First-principles data

According to PBEsol, AgCu (space group P21/m) (-0.75% uniaxial strain along [001]) has an electronic density of states near the Fermi level (within about 0.2 eV) of 0.311 states/eV per atom, an E_strain of 0.279 meV atom⁻¹ and a uniaxial normal stress (compression negative) of -0.605 GPa. At the PBEsol level, Ca₂Ni₂O₅ (space group P4/mmm) (under biaxial strain of +1.2% in the (110) plane) shows an electronic density of states near the Fermi level (within about 0.2 eV) of 0.614 states/eV per atom, an E_strain of 2.606 meV atom⁻¹ and a direction-averaged in-plane stress σip (positive for tension) of 3.216 GPa. At the HISS level, Ba₅Mg (space group P4/mmm) shows an electronic density of states near the Fermi level (within about 0.2 eV) of 1.121 states/eV per atom, an arithmetic mean of the Voigt and Reuss shear moduli of 6.66 GPa, an E_Hill of 16.32 GPa, a relative total energy (C2/m phase taken as zero) of -24.35 meV atom⁻¹, a Hill-averaged Poisson ratio of 0.226 and a longitudinal sound velocity vl (polycrystalline) of 2.401 km s⁻¹. At the r2SCAN level, YMnFeGe₂ (space group I-4m2) shows an electronic density of states near the Fermi level (within about 0.2 eV) of 0.550 states/eV per atom, a spin polarization near the Fermi level of -32.86 % and a largest on-site spin moment of 3.515 μB. According to HSE06, Ca₆Cd₂N (space group Fm-3m) (remark: doubtful) has an electronic density of states near the Fermi level (within about 0.2 eV) of 0.580 states/eV per atom. At the PBEsol level, MgLi₈ (space group I4/mmm) shows an electronic density of states near the Fermi level (within about 0.2 eV) of 0.463 states/eV per atom. At the r2SCAN level, orthorhombic SrCuO₂ shows an electronic density of states near the Fermi level (within about 0.2 eV) of 0.361 states/eV per atom, a spin polarization near the Fermi level of -68.59 % and a largest on-site spin moment of 0.566 μB. According to MGGAC, W₂CoAl₃ (space group R-3m) (under biaxial strain of +3% in the (0001) plane) has an electronic density of states near the Fermi level (within about 0.2 eV) of 0.294 states/eV per atom. According to r2SCAN, ScHfYTi₅ (space group Amm2) (using the ScHfZrTi₅ cell parameters) has an electronic density of states near the Fermi level (within about 0.2 eV) of 0.831 states/eV per atom. According to HSE06, NbNi2Si (space group Fm-3m) has an electronic density of states near the Fermi level (within about 0.2 eV) of 0.325 states/eV per atom and an average band velocity magnitude at EF of 6.622 10⁵ m/s. At the SCAN level, Sr₂MoAgO₆ (space group C2/m) (using the Ba₂MoAgO₆ cell parameters) shows an electronic density of states near the Fermi level (within about 0.2 eV) of 0.456 states/eV per atom. According to optB88-vdW, Hf₃S₃Se₂Te (space group P3m1) has an electronic density of states near the Fermi level (within about 0.2 eV) of 0.170 states/eV per atom. According to PBEsol, Ti₃NiS₆ (space group R-3) (under biaxial strain of +0.8% in the (0001) plane) has an electronic density of states near the Fermi level (within about 0.2 eV) of 0.364 states/eV per atom, an E_strain of 1.051 meV atom⁻¹ and a direction-averaged in-plane stress σip (positive for tension) of 1.508 GPa. According to MS-B86bl, CaRuC (space group P4/nmm) (using the CaFeC cell parameters) has an electronic density of states near the Fermi level (within about 0.2 eV) of 0.643 states/eV per atom. At the AM05 level, La₆CoSn₂ (space group P-62m) (under biaxial strain of -1.5% in the (0001) plane) shows an electronic density of states near the Fermi level (within about 0.2 eV) of 1.359 states/eV per atom. At the r2SCAN level, NiAgPd₂In₂ (space group P3m1) (+2% (11-20) biaxial strain, out-of-plane dimension fixed) shows an electronic density of states near the Fermi level (within about 0.2 eV) of 0.436 states/eV per atom and a direction-averaged in-plane stress σip (positive for tension) of 5.261 GPa. At the N12 level, B₅PBi₂Sb₂ (space group I-4m2) shows an electronic density of states near the Fermi level (within about 0.2 eV) of 0.038 states/eV per atom. At the r2SCAN level, ZnTi₂Te₄ (space group C2/m) shows an electronic density of states near the Fermi level (within about 0.2 eV) of 0.806 states/eV per atom, an arithmetic mean of the Voigt and Reuss shear moduli of 24.38 GPa, an E_Hill of 63.16 GPa, a Hill-averaged Poisson ratio of 0.295, a longitudinal sound velocity vl (polycrystalline) of 3.631 km s⁻¹ and a S-wave velocity of the polycrystalline material of 1.957 km s⁻¹. According to LDA, HfSe2 (space group P63/mmc) has an electronic density of states near the Fermi level (within about 0.2 eV) of 0.231 states/eV per atom and a relative total energy (Pnma phase taken as zero) of 19.34 meV atom⁻¹. According to HSE06, In₄NAsSb₂ (space group P3m1) has an electronic density of states near the Fermi level (within about 0.2 eV) of 0.138 states/eV per atom. At the r2SCAN+SOC level, NbTa₂Pt₂Al₄ (space group C222) (4 GPa) shows an electronic density of states near the Fermi level (within about 0.2 eV) of 0.739 states/eV per atom. According to PBEsol, Ta₃Co (space group Cmmm) (8 GPa) has an electronic density of states near the Fermi level (within about 0.2 eV) of 1.093 states/eV per atom and an average band velocity magnitude at EF of 3.141 10⁵ m/s. According to LDA, KHg₄Bi₃ (space group P4/mmm) has an electronic density of states near the Fermi level (within about 0.2 eV) of 0.407 states/eV per atom. At the PBEsol level, ZnGeSb (space group P-3m1) shows an electronic density of states near the Fermi level (within about 0.2 eV) of 0.211 states/eV per atom.